Computed values

Q: What does LDA give for a 2D form of rhombohedral Bi2Te2S (space group R-3m, no. 166) (1L nanosheet)?
A: The E_vac − E_VBM is 5.6 eV.